Calculated properties

Q: What does hybrid DFT (HSE06) give for cubic Cu₃Li (Pm3̄m, no. 221) ([110]–[001] shear strain: +1.2%) (remark: doubtful)?
A: The Fermi-surface average of vF is 9.535 10⁵ m/s.

Task: estimate the DFT (PBEsol) result for Ta2Nb2VN5 (P-6m2).
Answer: volume 10.2 Å^3/atom

Q: What does MACE-MPA-0 (machine-learned potential) give for orthorhombic Co₂C (Pnnm, no. 58)?
A: The heat of formation is 0.11 eV atom⁻¹.
In the lab, Co2C (Pnnm) shows a formation enthalpy of 4 kcal/mol (orthorhombic, 298 K).

Task: estimate the vdW-DF2 result for tetragonal Y₂Lu₃Mg (P4/mmm, no. 123).
Answer: D(E) averaged from about 0.2 eV below to about 0.2 eV above EF 1.489 states/eV per atom, modulus of rigidity (Hill average) 21.22 GPa, Young's modulus (Voigt–Reuss–Hill average) 54.33 GPa, elastic constant C11 71.04 GPa, elastic constant C12 20.03 GPa and elastic constant C13 34.82 GPa

Task: estimate the hybrid DFT (HSE06) result for trigonal In₆N₃PAs₂ (P31m, no. 157) (under an applied pressure of 4 GPa).
Answer: volume 20.1 Å^3/atom

Task: estimate the PBE0 result for orthorhombic Al₃B₂As₅ (Imm2, no. 44) (+3% biaxial strain parallel to (100), zero out-of-plane strain).
Answer: calculated energy gap 1.99 eV

Q: What does vdW-DF2 give for tetragonal MoNbTa (I4/mmm, no. 139) (remark: doubtful: it includes the strain energy of another functional's geometry)?
A: The energy of mixing ΔE_mix (reference states: TaMo₂ and TaNb₂, both in space group P4/mmm) is 10.15 meV atom⁻¹.

Q: What does DFT (PBEsol) give for trigonal HgCd₂Mg₃Te₆ (P3m1, no. 156)?
A: The calculated smallest valence-to-conduction band gap at the same k-point is 0.577 eV.